{"formula": "MgCd₄HgSe₄S₂", "sg": "Cm, #8", "xc": "LAK", "remark": "doubtful: it includes the strain energy of another functional's geometry", "MgCd₄HgSe₆–MgCd₄HgS₆ mixing energy (Cm endmembers as reference) [meV atom⁻¹]": 12.83}